{"formula": "RuSi", "sg": "Pm-3m", "case": "Ca migration by the vacancy mechanism, on Ru's site, paired with a vacancy of Ru", "xc": "PBEsol on r2SCAN geometries", "remark": "not checked against measurements; an upper bound; activation energies built on it missed their lab check", "migration barrier (in all three dimensions) [eV]": 3.58, "top of the highest hop in which the guest moves (above the lowest guest-vacancy pair) [eV]": 1.75}
{"formula": "SiH2I2 adsorbed on Si-terminated Mo3Si(110) precovered with 5.9 I per nm²", "case": "1.35 nm² cell", "xc": "RPBE//rev-vdW-DF2", "remark": "the same calculation in rev-vdW-DF2 missed its lab check on clean surfaces", "adsorption energy (negative if bound) [eV]": 0.21}
{"formula": "amorphous phase of In-Ga-Zn-O with 1:1:4 cation stoichiometry", "case": "O atom (neighbours Zn at 1.92 Å (which has 4 O), In at 2.10 Å (4 O), In at 2.14 Å (5 O), Zn at 2.27 Å (5 O)), pristine structure from quench run 5, 1 eV line broadening, absolute energy scale set by the measured peak of ZnO", "xc": "LAK with a full core hole on r2SCAN geometries", "remark": "such values missed their lab check; a learned potential made the glass", "onset of the O K-edge absorption (where the cross-section reaches 0.25 Mb) [eV]": 531.76, "centroid of the O K-edge absorption (over 528 to 548 eV) [eV]": 538.32, "peak energy of the O K-edge absorption (1st of 4 peaks) [eV]": 533.0, "peak energy of the O K-edge absorption (2nd of 4 peaks) [eV]": 535.6, "peak energy of the O K-edge absorption (3rd of 4 peaks) [eV]": 540.9, "peak energy of the O K-edge absorption (4th of 4 peaks) [eV]": 545.6}
{"formula": "subsurface F_i in Ru(10-11)", "case": "1.5 F/nm², most stable site at a depth of 2.15–4.3 Å", "xc": "r2SCAN+rVV10 on rescaled rev-vdW-DF2 geometries", "remark": "the same calculation in rev-vdW-DF2 missed its lab check on pure metals; metastable, as a structure with a displaced host atom lies lower", "absorption energy (F taken from gaseous HF minus ½ H2, negative if exothermic) [eV]": 5.52, "energy relative to F on the surface [eV]": 6.28}
{"formula": "wurtzite BeO", "case": "C substitutional on Be (C_Be), q = -2, C relaxed off-site to a vacancy–interstitial-like geometry, no electron–phonon scattering, defect density 1e20 cm⁻³, isotropic average", "xc": "PBEsol (partly with r2SCAN force constants) + T-matrix and Boltzmann transport", "remark": "the same calculation in r2SCAN missed its lab check on dopants that give free carriers; the defect's scattering is probably a little low", "lattice thermal conductivity at 300 K (with only the defect's force-constant change) [W/(m K)]": 128}
{"formula": "ZnEt2 adsorbed on bare NiO(100)", "case": "coverage 0.73 per nm², intact", "xc": "RPBE-D3//r2SCAN+rVV10", "remark": "not checked against measurements; no Hubbard U", "adsorption energy (negative if bound) [eV]": -1.11}
{"formula": "low quartz (SiO2)", "case": "Cu–Mg complex (Cu_i–Mg_Si), charge +2, spin 3/2, about C1 symmetry, nucleus: Cu with 3 O at 1.85 to 1.94 Å, part of the defect, 3.95 Å from the atom with the most spin", "xc": "HSE", "remark": "not checked against measurements", "quadrupole coupling eQVzz/h of ⁶³Cu [MHz]": 81.8, "field-gradient asymmetry η": 0.33}
{"formula": "aqueous complexation of [Cu(H2O)6]²⁺ by C6H6NO6³⁻ yielding [Cu(C6H6NO6)(H2O)2]⁻ plus 4 H2O", "case": "ligand, in any protonation state: nitrilotriacetate", "xc": "ωB97M-V/SMD//B3LYP-D4 with 12 explicit outer waters", "remark": "this method missed its lab check; the method's mean absolute error on like measurements is 2.5 log units", "log10 of the binding constant at 25 °C": 20.4, "standard Gibbs energy of reaction at 25 °C [kJ/mol]": -116.6}
{"formula": "gaseous pyridine", "xc": "binary-encounter-Bethe (BEB) theory on G0W0 levels//ωB97X-D3(BJ)", "remark": "not checked against measurements", "electron energy at the peak of the ionization cross section [eV]": 75}
{"formula": "hydroxylated α-Al2O3(0001), with 15.3 bridging OH per nm²", "case": "C atom (in a molecule with no bond to the surface; bonded to 2 O and C) of intact adsorbed tBuCOOH, coverage 0.73 per nm²", "xc": "r2SCAN ΔSCF on r2SCAN+rVV10 geometries", "remark": "not checked against measurements", "initial-state part of the C 1s shift (relative to C bonded to 2 O and C in gaseous tBuCOOH) [eV]": -0.37}
{"formula": "B substituting for Si at the Σ9 (221)[1-10] symmetric tilt grain boundary in diamond-cubic Si", "case": "substituting on the most open Si site, charge -1, one solute atom per 1.33 nm²", "xc": "r²SCAN", "remark": "not checked against measurements; no finite-size charge correction", "segregation energy from a substitutional site in bulk Si (negative if bound) [eV]": 0.05}
{"formula": "the aqueous cleavage of the Ge-Ge bond of Ge(GeH3)(OH)2-GeH3 (a cluster model of germanium) by water", "case": "1 further explicit water, in pure water, an alternative to the lowest path found, direct path with no adduct", "xc": "PBE0-D3(BJ)/SMD//B3LYP-D4", "remark": "this method missed its lab check; ωB97M-V's barriers for Ge and SiGe are far above those from measured etch rates", "Gibbs energy barrier at 25 °C (largest rise from the reactants or any minimum reached first) [kJ/mol]": 157.1}
{"formula": "4H-SiC", "case": "Mg–C complex (Mg_Si–C_Si), 4H polytype, charge -2, C1 symmetry, local vibrational mode: the 3rd highest of 4, mostly of atoms other than the defect's C, in a phonon gap", "xc": "r²SCAN", "share of the mode's kinetic energy (on a C 1.59 Å from the defect's C)": 0.31, "share of the mode's kinetic energy (on a C 1.70 Å from the defect's C)": 0.10, "share of the mode's kinetic energy (on a C 1.66 Å from the defect's C)": 0.10, "share of the mode's kinetic energy (on a C 1.71 Å from the defect's C)": 0.09, "share of the mode's kinetic energy (on the defect's C)": 0.07, "share of the mode's kinetic energy (on a nearby Mg)": 0.02}
{"formula": "monoclinic ZrO2", "sg": "P21/c", "case": "C on O's site next to Sr on Zr's site, in its lowest form at each charge", "xc": "HSE", "remark": "not checked against measurements", "relaxation volume (charge +2, Fermi level at the valence band top) [Å³]": 14.4, "relaxation volume (charge +2, Fermi level at the conduction band bottom) [Å³]": 13.3, "slope of the formation energy with tensile biaxial strain in the (001) plane (charge +2, Fermi level at the valence band top) [meV/%]": -155, "slope of the formation energy with tensile strain under uniaxial stress along [100] (charge +2, Fermi level at the valence band top) [meV/%]": -15}
{"formula": "amorphous indium zinc oxide with an atomic In:Zn ratio of 1:1", "case": "O atom (bonded to 2 In and 2 Zn; 2.85 Å from the defect) at an O vacancy holding one H (charge +1; as H on metal; the missing O was bonded to 1 In and 3 Zn; nearest metals Zn at 2.0 Å, In at 2.2 Å, Zn at 2.3 Å, In at 3.0 Å and Zn at 3.1 Å)", "xc": "r²SCAN", "remark": "not checked against measurements; a learned potential made the glass; includes a lasting rearrangement of the glass; without the cell's charged background, about 0.2 eV higher per unit of positive charge; with the core hole its sign may differ", "initial-state O 1s binding-energy shift (relative to its element's mean in the defect-free film) [eV]": 0.01, "initial-state O 1s binding-energy shift (relative to the same atom without the defect) [eV]": 0.22}
{"formula": "amorphous gallium zinc oxide with an atomic Ga:Zn ratio of 5:1", "case": "O atom (bonded to 3 Ga; 3.83 Å from the defect) at an O vacancy holding one H (charge +1; as H on metal; the missing O was bonded to 3 Ga; nearest metals Ga at 1.6 Å, Ga at 1.9 Å, Ga at 3.0 Å, Ga at 3.2 Å and Ga at 3.6 Å)", "xc": "LAK on r2SCAN geometries", "remark": "such values missed their lab check; a learned potential made the glass; includes a lasting rearrangement of the glass", "quadrupole coupling C_Q of ¹⁷O [MHz]": 5.71}